Simulation summary

TiSrO₃ (space group Imma, orthorhombic), substitutional antimony on the titanium site, 1 in 6 by r²SCAN+rVV10 => substitution energy E_sub 6.5 eV
BiCdBaF, slab model of the (100) surface, about 9 Å thick (on the ordered crystal's own axes), with As for the outermost Bi by PBEsol => mean NN distance 2.625 Å, separation of the outermost nuclei along the surface normal 6.681 Å, nearest-neighbour distance from a substitution site to the rest of the slab 2.658 Å
(110) Zn₄CoHf₅ surface (space group P4/mmm, tetragonal), 9.1 Å film by PBEsol => near-Fermi-level density of states (DOS, window half-width ≈ 0.2 eV) 0.932 states/eV per atom
MgGeO₃ ilmenite, substitutional manganese on the magnesium site, 1 in 8 by rSCAN (remark: doubtful: it includes the strain energy of another functional's geometry) => substitution energy E_sub 2.5 eV
Y₄AsSe₃ (space group I4/mmm, tetragonal), substitutional bismuth on the yttrium site (next to 2 As and 4 Se), 1 in 16 by PBEsol => substitution energy E_sub 4.4 eV
AsSe2 (space group C2), sheet, 1 layer by rVV10 => electron affinity (EA) 3.9 eV
(110) PdLiH surface (space group P4/mmm, tetragonal), 15.6 Å film by r²SCAN+SOC => vacuum work function 3.4 eV
(100) Zn₂Ag₂Ca surface (space group I4/mmm, tetragonal), 4.1 Å film by r2SCAN => surface energy per unit area 0.8 J m-2
YIrZn (space group Cmcm) by HSE06 => near-Fermi-level density of states (DOS, window half-width ≈ 0.2 eV) 0.399 states/eV per atom
In₅RbS₈ (space group C2/m, monoclinic), substitutional arsenic on the sulfur site (site 2 of 4), 12.5% As by r²SCAN+rVV10 (remark: doubtful: the moment doesn't fit the electron count, so bands are partly filled on this k-mesh) => total spin moment per cell 0.714 μ_B, highest spin moment of any atom 0.301 μ_B
alpha-Sn (space group Fd-3m), Te substituting for Sn, 1 in 32 by LDA => substitution energy E_sub 1.1 eV
NbHf₂Ge (space group P4/mmm, tetragonal) by r²SCAN-L => near-Fermi-level density of states (DOS, window half-width ≈ 0.4 eV) 0.741 states/eV per atom
Ni₃IrY₂As₄ (space group P4̄m2, tetragonal), neutral iridium interstitial, 30-atom cell by r2SCAN (remark: doubtful: a label or description may not fit the structure that was computed) => largest displacement magnitude among host-lattice atoms 2.424 Å
TiAuZnAl (space group P2/m) by PET-OMAD-S (machine-learned potential) => Hill-averaged shear modulus GH 51.80 GPa, modulus of elasticity (Hill average) 136.3 GPa, Hill-averaged Poisson ratio 0.315, polycrystalline P-wave velocity 4.588 km s⁻¹, aggregate shear-wave velocity VS 2.383 km s⁻¹, Debye characteristic temperature from elastic data 319.5 K
CdHg2Zn2S5 (space group R3m) by PET-OMat-S (machine-learned potential) => atomic volume 24 Å^3/atom
SnRh₂Y₃, slab model of the (101) surface, about 10 Å thick (on the ordered crystal's own axes), with Co for the outermost Rh by BLYP => vacuum work function 2.4 eV
MgBaAsH (space group P3m1, trigonal) by PBEsol => formation energy per atom -0.9 eV atom⁻¹
Ni₂HfB₂ (space group I4/mmm, tetragonal), substitutional titanium on the hafnium site, 1 in 5 by r2SCAN => near-Fermi-level density of states (DOS, window half-width ≈ 0.4 eV) 0.520 states/eV per atom
In₂Pt₃ (space group P6₃/mmc, hexagonal), substitutional silver on the platinum site, 1 in 24 by r2SCAN => substitution energy E_sub 0.9 eV
CoMnSi₂ (space group P4/mmm, tetragonal), neutral cobalt-on-silicon antisite, 32-atom cell by r2SCAN => mean outward NN displacement Δr around the defect 0.040 Å, largest displacement magnitude among host-lattice atoms 0.051 Å
SrPd4Al8 (space group C2/m), Au substituting for Pd, 1 in 8 by MACE-MPA-0 (machine-learned potential) => substitution energy E_sub 0.9 eV
CuRuBr6 (space group C2/m), sheet, 1 layer by mBEEF => highest spin moment of any atom 1.375 μ_B
Al₂InSc₄N₇ (space group R3̄m, rhombohedral) by PBEsol => formation energy per atom -1.5 eV atom⁻¹
BeCdHgTe3 (space group Cm) by r2SCAN => reciprocal of the direction-averaged inverse hole effective mass 0.212 m0
(101̄1) Ir₂CaO₆ surface (space group P3̄1m, trigonal), 6.6 Å film by MVS (remark: doubtful) => IP 5.7 eV
(100) Al₃Pt surface (space group Pnma, orthorhombic), 3.4 Å film by HSE06 => near-Fermi-level density of states (DOS, window half-width ≈ 0.2 eV) 0.378 states/eV per atom
Zr2ScPt3Zn3 (space group Amm2) by PET-OMAD-S (machine-learned potential) => bulk modulus B 141 GPa
FeNb₃Zr₂ (space group R3̄m, rhombohedral), substitutional manganese on the niobium site, 1 in 12 by PBEsol (remark: doubtful) => total spin moment per cell 0.821 μ_B, highest spin moment of any atom 1.092 μ_B
Pt2Al3 (space group P-3m1), Na substituting for Al (6-fold site), 1 in 18 by MACE-MPA-0 (machine-learned potential) => substitution energy E_sub 2.0 eV
(100) RuMoV surface (space group P4/nmm, tetragonal), 7.5 Å film by PBEsol => vacuum work function 4.0 eV
WSTe (space group Pmma, orthorhombic) by HSE06+D3 => calculated direct band gap 1.507 eV
AlPtW₄MoTi (space group Pm, monoclinic) by r2SCAN => formation energy per atom -0.2 eV atom⁻¹